DFT results

## Li6Mn2ON2S (Pc)
r2SCAN meta-GGA results
formation enthalpy: -1.1 eV/atom

## RaRhCuH₆ (Cmcm)
r2SCAN meta-GGA results
formation enthalpy: -0.3 eV/atom